DFT results

DFT-r2SCAN gives a (10-10)-oriented Mg2LaAu4Zn surface [R-3m, rhombohedral] (5.2 Å thick) a work function of 3.6 eV.
DFT-HSE06 predicts that a (0001)-oriented film of Au3Cu (film thickness ca. 12 Å, {0001} surface in the underlying hexagonal setting) has a work function of 5.1 eV.
optPBE-vdW gives a (10-10)-oriented Sc4AgIn2Ga surface [R-3m, rhombohedral] (5.6 Å thick) a work function of 3.8 eV.
DFT-PBEsol gives a (110)-oriented TiMnIrSn surface [F-43m, cubic] (6.5 Å thick) (remark: doubtful) a work function of 4.5 eV.
DFT-r2SCAN predicts that a (001) film of RhPt2 (about 12 Å thick) has a work function of 5.5 eV.
DFT-r2SCAN predicts that a (100)-oriented HfTiSi4 surface [Pmma, orthorhombic] (9.0 Å thick) has a work function of 4.5 eV.
HSE12s gives a (11-20)-oriented film of YHfP2 (film thickness ~8 Å, plane indexed on the ordered lattice) a work function of 3.7 eV.
DFT-r2SCAN predicts that a (11-20)-oriented Sr2CuGa surface [R3m, rhombohedral] (8.7 Å thick) has a work function of 2.8 eV.
DFT-r2SCAN gives the (110) surface of Y4CuIn [P21/m] (8.3 Å film) (remark: doubtful: the cells may differ in a second way, such as a distortion that only some of them made, so their differences needn't come from the stated change) a work function of 3.3 eV.
r2SCAN+SOC gives a (10-10)-oriented Mg2Ga surface [P-62m, hexagonal] (20.1 Å thick) a work function of 3.9 eV.
r2SCAN+rVV10 gives a (10-10)-oriented V2Mo3Cr4 surface [P-3m1, trigonal] (3.6 Å thick) a work function of 4.1 eV.
DFT-r2SCAN gives a (010)-oriented Ca3Zn2As4 surface [C2/m, monoclinic] (6.2 Å thick) a work function of 3.5 eV.
DFT-PBEsol gives the (10-11) surface of Ti2Cr2C3 [R-3m] (7.6 Å film) a work function of 4.6 eV.
WC gives a (001)-oriented HfTiGe surface [I4/mmm, tetragonal] (14.7 Å thick) a work function of 3.1 eV.
vdW-DF3-opt1 predicts that a (110)-oriented LiNbOsSn surface [F-43m, cubic] (11.1 Å thick) has a work function of 4.1 eV.
HSE03 gives a (0001)-oriented Mg3YSc3 surface [P6_3/m, hexagonal] (5.2 Å thick) a work function of 3.6 eV.